triclinic CuMo2O7 in P-1 was studied in r2SCAN meta-GGA, where its largest atomic moment equals 0.67 μB, its magnetisation equals 0.00 T and its lead of parallel spins over the best other order equals -5 meV per magnetic atom.
CoH2F4(HF2) in P-1 was studied in r2SCAN+U, where its largest atomic moment equals 3.12 μB, its magnetisation equals 0.00 T and its lead of parallel spins over the best other order equals -1.2 meV per magnetic atom.